First-principles data

1. interstitial H near the interface of SiO2 on Si(001) (model 2), 7.3 Å into the Si from interface 1, bonded to 2 Si at charge +1, bonded to 1 Si at charge -1: hybrid DFT (HSE06) (remark: one site in one model; this method missed its lab check) A_iso(29Si) of the atom with the highest spin population, q = 0 -118.5 MHz
2. O vacancy near the SiO2/Si3N4 interface, d = 0.4 Å from interface 1 into a-SiO2, local coordination 2 × Si: hybrid DFT (HSE06) (remark: one site in one model; the carrier is trapped on other atoms nearby; this method missed its lab check) A_iso(29Si) of the atom with the highest spin population, q = -1 -872.0 MHz